Simulation summary

PbTiO4 in #109 by DFT-HSE06 → electronic permittivity 5.81, refractive index 2.41, birefringence 0.221, reflectance below the gap 0.171, electronic polarisability 10.7 Å³ per formula unit
ZnSbAsO6 in #163 by DFT-HSE06 → electronic permittivity 3.76, refractive index 1.94, birefringence 0.167, reflectance below the gap 0.102, electronic polarisability 11.1 Å³ per formula unit
Ba3SrSb2O9 in #2 by DFT-r2SCAN → electronic permittivity 3.55, ionic permittivity 16.9, refractive index 1.88, birefringence 0.022, reflectance below the gap 0.094, electronic polarisability 27.0 Å³ per formula unit
CuZnP4O12 in #15 by r²SCAN and HSE06 → electronic permittivity 2.69, ionic permittivity 4.42, refractive index 1.64, birefringence 0.040, reflectance below the gap 0.059, electronic polarisability 18.1 Å³ per formula unit
PbZnVO4(OH) in #62 by DFT-r2SCAN (remark: has imaginary modes) → electronic permittivity 4.59, refractive index 2.14, birefringence 0.091, reflectance below the gap 0.132, electronic polarisability 14.1 Å³ per formula unit, highest polar longitudinal frequency 3428 cm-1 [experimental value: size of the birefringence 0.165 (descloizite)]
foordite (SnNb2O6) by DFT-r2SCAN → electronic permittivity 6.22, ionic permittivity 99.8, refractive index 2.49, birefringence 0.290, reflectance below the gap 0.183, electronic polarisability 17.8 Å³ per formula unit
Sr2Zn(BO3)2 in #12 by DFT-r2SCAN → electronic permittivity 3.20, ionic permittivity 8.61, refractive index 1.79, birefringence 0.080, reflectance below the gap 0.080, electronic polarisability 12.7 Å³ per formula unit
SrNi2(PO4)2 in #2 by DFT-HSE06 → electronic permittivity 3.02, refractive index 1.74, birefringence 0.056, reflectance below the gap 0.073, electronic polarisability 14.4 Å³ per formula unit
Ba3W2O9 in #167 by DFT-r2SCAN → electronic permittivity 3.91, ionic permittivity 13.6, refractive index 1.98, birefringence 0.027, reflectance below the gap 0.108, electronic polarisability 24.5 Å³ per formula unit
TlSe-type TlS by r²SCAN and r²SCAN+rVV10 → electronic permittivity 8.52, refractive index 2.92, birefringence 0.310, reflectance below the gap 0.240, electronic polarisability 8.81 Å³ per formula unit, highest polar longitudinal frequency 274 cm-1
Mg6SeS5 in #12 by DFT-r2SCAN → electronic permittivity 5.04, ionic permittivity 10.3, refractive index 2.25, birefringence 0.000, reflectance below the gap 0.147, electronic polarisability 29.8 Å³ per formula unit
Cs2LiNbS4 in P-1 by DFT-HSE06 → electronic permittivity 3.72, refractive index 1.93, birefringence 0.044, reflectance below the gap 0.101, electronic polarisability 27.6 Å³ per formula unit
Ba7Pd(BO3)6 in #148 by DFT-r2SCAN → electronic permittivity 3.72, ionic permittivity 8.01, refractive index 1.93, birefringence 0.054, reflectance below the gap 0.101, electronic polarisability 53.4 Å³ per formula unit
ZnInCrS4 in #74 by r²SCAN and PBEsol+U → electronic permittivity 8.45, ionic permittivity 4.74, refractive index 2.91, birefringence 0.092, reflectance below the gap 0.238, electronic polarisability 23.5 Å³ per formula unit
Ba3Ir(CN)3 in #176 by DFT-HSE06 → electronic permittivity 5.40, refractive index 2.32, birefringence 0.161, reflectance below the gap 0.159, electronic polarisability 30.6 Å³ per formula unit
RbLaS2 in #166 by r²SCAN and r²SCAN+rVV10 → electronic permittivity 4.34, ionic permittivity 7.12, refractive index 2.08, birefringence 0.234, reflectance below the gap 0.124, electronic polarisability 15.3 Å³ per formula unit